First-principles data

MS-B86bl predicts that Cd incorporated on the Ag sublattice in AuAgF5 in #15 (1-in-4 replacement) has a net spin magnetisation per cell of 1 μB and a maximum atom-resolved spin moment of 0.487 μB.

PBEsol gives Mg substituting for Na (5-fold site) in Na2MnP2O7 in P-1 (1 in 8) (remark: doubtful: the moment doesn't fit the electron count, so bands are partly filled on this k-mesh) a net spin magnetisation per cell of 19.17 μB and a maximum atom-resolved spin moment of 4.219 μB.

PBEsol gives a neutral Ga vacancy (site 1 of 2) in Ga2O3 in Ia-3 (40-atom cell) a net spin magnetisation per cell of 3.001 μB and a maximum atom-resolved spin moment of 0.425 μB.

TM predicts that a neutral Ca vacancy in Ca2SnS4 in #55 (28 atoms/cell) has a net spin magnetisation per cell of 1.999 μB and a maximum atom-resolved spin moment of 0.168 μB.

r2SCAN predicts that a neutral Al vacancy (site 6 of 7) in Al7P6As in #160 (56 atoms/cell) (remark: doubtful: the moment doesn't fit the electron count, so bands are partly filled on this k-mesh) has a net spin magnetisation per cell of 1.222 μB and a maximum atom-resolved spin moment of 0.389 μB.

r2SCAN gives Ag incorporated on the Mn sublattice in manganese(II) oxide in #166 (-3.6% biaxial strain in the (0001) plane, 1/14 doping) a net spin magnetisation per cell of 4 μB and a maximum atom-resolved spin moment of 4.435 μB.

HSE06 gives vanadium incorporated on the Sc sublattice in NiAs-type scandium monotelluride in #194 (1-in-24 replacement) a net spin magnetisation per cell of 2.218 μB and a maximum atom-resolved spin moment of 2.707 μB.

r2SCAN+rVV10 predicts that Re incorporated on the Cu sublattice in CZTSe in #121 (1-in-8 replacement) (remark: doubtful: the moment doesn't fit the electron count, so bands are partly filled on this k-mesh) has a net spin magnetisation per cell of 0.742 μB and a maximum atom-resolved spin moment of 0.326 μB.

r2SCAN predicts that Te substituting for V in zircon-type ScVO4 in I41/amd (1 in 8) has a net spin magnetisation per cell of 1 μB and a maximum atom-resolved spin moment of 0.160 μB.

r2SCAN+D3(BJ) gives Al incorporated on the Ti sublattice in Ag2Cu2TiS4 in #121 (1-in-4 replacement) (remark: doubtful: the moment doesn't fit the electron count, so bands are partly filled on this k-mesh) a net spin magnetisation per cell of 0.851 μB and a maximum atom-resolved spin moment of 0.086 μB.

PBEsol predicts that Sn substituting for As in In2Al2P3As in Fmm2 (1 in 4) (remark: doubtful) has a net spin magnetisation per cell of 0.413 μB and a maximum atom-resolved spin moment of 0.063 μB.

PBEsol gives a neutral Hf vacancy in ordered Hf0.5Zr0.25Ti0.25O2 in #111 (24 atoms/cell) a net spin magnetisation per cell of 4 μB and a maximum atom-resolved spin moment of 0.331 μB.